Calculated properties

| Crystal | Space group | Method | Remark | Largest atomic magnetic moment [Bohr magnetons] | Saturation magnetization [T] | abs((N_↑ − N_↓)/(N_↑ + N_↓)) at E$_{F}$ [%] | Energetic preference for ferromagnetism over the lowest-lying alternative ordering [meV per magnetic atom] |
|---|---|---|---|---|---|---|---|
| Zr$_{2}$GeO$_{2}$ | No. 38 | r²SCAN | the magnetic order is undecided | 0.20 | 0.04 | 3 | -1 |
| Na$_{2}$TcPb | No. 216 | r²SCAN | - | 3.17 | 0.00 | 0.00 | -59 |